Calculated properties

We ran LDA (VWN) on the titanium molybdenum silicide TiMoSi [Ima2, No. 46] and found that its computed band gap is 0.00 eV. When NiAs-type ScTe (-2% biaxial strain in the (11-20) plane) is calculated with HSE06, the computed band gap is 0.00 eV. We ran GW (G₀W₀@HSE06) on the magnesium selenide MgSe [P4₂/mnm, No. 136] (+0.8% biaxial strain in the (100) plane) and found that its computed band gap is 4.53 eV. In the lab, unstrained MgSe (zincblende, F-43m) shows a band gap of 4.0 eV. We ran HSE06+D3(BJ) on Ga₃I₄InSe₄ [P1, No. 1] and found that its computed band gap is 2.03 eV.